- P42/nmc tetragonal HfO2 containing 9.38% cerium on the metal sites, stress-free, one quasi-random Hf29Ce3O64 cell: r²SCAN+rVV10 effective coordination number of Ce 7.7, mean bond length of Ce 2.300 Å, effective coordination number of Hf 6.6, mean bond length of Hf 2.143 Å, effective coordination number of O 3.4, mean bond length of O 2.157 Å
- the gas-phase reaction Si(nPr)Cl3 + H2O → SiCl3(OH) + C3H8: r²SCAN-D4//PBE0-D3(BJ) (remark: not checked against measurements; the barrier from the reactants' complex may be much higher) activation enthalpy at 298 K (one step, from separated reactants) 172.6 kJ/mol